First-principles data

| Formula | Case | Method | Remark | Result |
|---|---|---|---|---|
| oxygen interstitial in melt-quenched amorphous InGaZnO4 (270 K/ps) | at a site where it rests at charge 0 as a peroxide ion, with O bonded to Ga at 2.10 Å, In at 2.19 Å, Ga at 2.28 Å, and O bonded to In at 2.22 Å, In at 2.24 Å, Fermi level at the conduction band minimum, against ½O2 | r2SCAN meta-GGA | a learned potential made the glass; not checked against measurements, and a related check on crystals missed; one site in one model; includes a lasting rearrangement of the glass | formation energy (charge -2) -1.25 eV |
| Si (silicon) | O–F defect pair (O_{i}–F_{i}), charge 0, spin 1/2, about Cs symmetry, nucleus: Si with 4 Si at 2.31 to 2.37 Å and 1 F at 2.49 Å, 2.33 Å from the atom with the most spin | DD-PBE0 on HSE06 geometries | this charge is never the stable one | net spin on the atom (in its Voronoi cell) 0.027 electrons |